DFT results

Ca3BN3 (space group P4/mmm), at 300 K by r²SCAN -> κ_ph 11 W/mK, lattice contribution to thermal conductivity in the isotopically pure limit 11 W/mK, phonon thermal conductivity κ_ph in grains of size 100 nm 7.8 W/mK, lattice component of thermal diffusivity 4.9 mm²/s, ρc_v 2.16 MJ/(m³ K), C_v-weighted anharmonic phonon linewidth as % of frequency 1.6
MgFeF4 (space group Cmmm) by r²SCAN+U -> energy above the convex hull 13 meV/atom, crystal density 3.73 g/cc
Cs2H6TeO6Cl2 (space group P21/c) by r²SCAN -> single-axis rms displacement u_rms (Cs, 298 K) 0.168 angstrom, single-axis rms displacement u_rms (H, 298 K) 0.200 angstrom, single-axis rms displacement u_rms (Te, 298 K) 0.128 angstrom, single-axis rms displacement u_rms (Cl, 298 K) 0.163 angstrom, single-axis rms displacement u_rms (O, 298 K) 0.163 angstrom
TaS4 (space group C2/c) by r²SCAN + spin-orbit coupling (remark: The undoped crystal's own electrons and holes change the coefficient by 10 μV/K or more up to 10¹⁸ per cm³ at 600 K and up to 10¹⁹ at 900 K, and the second set's often at heavier doping and lower temperature too. Those values hang on the gap, and on giving electrons and holes the same relaxation time. r2SCAN usually makes a gap too narrow. HSE06 gives these bands a gap of 1.29 eV) -> electrical conductivity per relaxation time σ/τ of the undoped material in its most conductive direction at 600 K 0.030 ×10¹⁸ per Ω m s, electrical conductivity per relaxation time σ/τ of the undoped material in its most conductive direction at 900 K 0.46 ×10¹⁸ per Ω m s, second-largest principal value of intrinsic σ/τ at 600 K 0.030 ×10¹⁸ per Ω m s, second-largest principal value of intrinsic σ/τ at 900 K 0.43 ×10¹⁸ per Ω m s, relaxation-time-normalized conductivity at 600 K (undoped, third-highest principal value) 0.0037 ×10¹⁸ per Ω m s, relaxation-time-normalized conductivity at 900 K (undoped, third-highest principal value) 0.046 ×10¹⁸ per Ω m s
Ca3MnN3 (space group Cmcm), temperature: 600 K by r²SCAN -> κ_ph 3.8 W/mK, lattice contribution to thermal conductivity in the isotopically pure limit 3.8 W/mK, phonon thermal conductivity κ_ph in grains of size 100 nm 3.0 W/mK, lattice component of thermal diffusivity 1.5 mm²/s, ρc_v 2.56 MJ/(m³ K), C_v-weighted anharmonic phonon linewidth as % of frequency 3.7
La6TeO12 (space group R-3) by r²SCAN -> first-neighbor distance r(Te–O) 1.96 angstrom, first-neighbor distance r(La–O) 2.33 angstrom
Ba2ZnAs2 (space group Ibam), electrons by r²SCAN + spin-orbit coupling (remark: The undoped crystal's own electrons and holes change the coefficient by 10 μV/K or more up to 10¹⁹ per cm³ at 900 K, and the second set's often at heavier doping and lower temperature too. Those values hang on the gap, and on giving electrons and holes the same relaxation time. r2SCAN usually makes a gap too narrow. HSE06 gives these bands a gap of 1.11 eV) -> thermoelectric power at 900 K and a carrier density of 1e+18 cm⁻³ -277 uV/K, thermoelectric power at 900 K and a carrier density of 1e+19 cm⁻³ -456 uV/K, thermoelectric power at 900 K and a carrier density of 1e+20 cm⁻³ -284 uV/K, thermoelectric power at 900 K and a carrier density of 1e+21 cm⁻³ -144 uV/K
AgGaAl4S8 (space group P-42m), holes by r²SCAN + spin-orbit coupling -> thermoelectric power at 600 K and a carrier density of 1e+18 cm⁻³ 719 uV/K, thermoelectric power at 600 K and a carrier density of 1e+19 cm⁻³ 520 uV/K, thermoelectric power at 600 K and a carrier density of 1e+20 cm⁻³ 322 uV/K, thermoelectric power at 600 K and a carrier density of 1e+21 cm⁻³ 128 uV/K
calcium pyroborate (Ca2B2O5) (space group P21/c), holes by HSE06 + spin-orbit coupling -> thermoelectric power at 300 K and a carrier density of 1e+18 cm⁻³ 710 uV/K, thermoelectric power at 300 K and a carrier density of 1e+19 cm⁻³ 512 uV/K, thermoelectric power at 300 K and a carrier density of 1e+20 cm⁻³ 314 uV/K, thermoelectric power at 300 K and a carrier density of 1e+21 cm⁻³ 118 uV/K
Ba3ZnSb2O9 (space group P63/mmc) by r²SCAN -> ω_max 754 cm^-1, phonon band centre 296 cm^-1, θ_D (from mean phonon frequency) 568 K, maximum phonon gap 24 cm^-1, vibrational energy at 0 K 55.1 meV/atom, isochoric specific heat capacity (298 K) 0.353 J/g·K
cadmium telluride (CdTe) (space group P6422), electrons by r²SCAN + spin-orbit coupling (remark: The undoped crystal's own electrons and holes change the coefficient by 10 μV/K or more up to 10¹⁸ per cm³ at 900 K, and the second set's often at heavier doping and lower temperature too. Those values hang on the gap, and on giving electrons and holes the same relaxation time. r2SCAN usually makes a gap too narrow. HSE06 gives these bands a gap of 0.81 eV) -> thermoelectric power at 300 K and a carrier density of 1e+18 cm⁻³ -166 uV/K, thermoelectric power at 300 K and a carrier density of 1e+19 cm⁻³ -52 uV/K
CaPd(BO3)2 (space group R-3), electrons by r²SCAN + spin-orbit coupling -> thermoelectric power at 300 K and a carrier density of 1e+18 cm⁻³ -773 uV/K, thermoelectric power at 300 K and a carrier density of 1e+19 cm⁻³ -574 uV/K, thermoelectric power at 300 K and a carrier density of 1e+20 cm⁻³ -376 uV/K, thermoelectric power at 300 K and a carrier density of 1e+21 cm⁻³ -183 uV/K